First-principles data

sinoite (Si2N2O), F_O-Al_Si complex, most favourable atomic arrangement for each defect charge | HSE (remark: not checked against measurements) | lowest principal value of the elastic dipole (positive if it expands the crystal) (charge 0) 3.2 eV | middle principal value of the elastic dipole (positive if it expands the crystal) (charge 0) 6.5 eV | highest principal value of the elastic dipole (positive if it expands the crystal) (charge 0) 7.4 eV
sandwich of non-crystalline ZrO2 between TiN(001) slabs (oxygen content raised by 5.2 atoms per nm²), N atom (bonded to 1 N at 1.41 Å and 4 Ti at 2.02 to 2.26 Å; 2.7 Å from the defect's centre; in the electrode's outer plane) at interstitial O (2.3 Å into the electrode from the electrode's outer plane) in a stack | LAK ΔSCF on r²SCAN geometries (remark: atoms' shifts narrowly missed their lab check; one small model of the interface; includes a wider rearrangement of the stack; atoms move off their sites) | core-level N 1s binding-energy shift (relative to the same atom without the defect) 1.14 eV
zinc-blende CdTe [F-43m], Cl_Te-Ag_Cd complex, charge 0, atom: Te with 1 Ag at 2.71 Å and 3 Cd at 2.80 to 2.82 Å, 2.7 Å from the defect | PBEsol ΔSCF on r²SCAN geometries (remark: such values missed their lab check, which had only other elements) | core-level Te 3d binding-energy shift (relative to the perfect crystal) -0.16 eV
YAl3N4 [Cm], vanadium replacing yttrium, atomically ordered alloy, each species in equilibrium with its pure elemental phase | rev-vdW-DF2 with HSE06 band edges (remark: not checked against measurements) | formation energy with Fermi level in mid gap -0.13 eV | most stable charge with Fermi level in mid gap 1 e